Calculated properties

Al4PtAcSi2 (P4/mmm) was studied in r2SCAN meta-GGA, where its C_abs/V of a small sphere in water (400–700 nm) equals 11 μm²/μm³ and its C_abs/V of a small sphere in water (700–1350 nm) equals 4.7 μm²/μm³.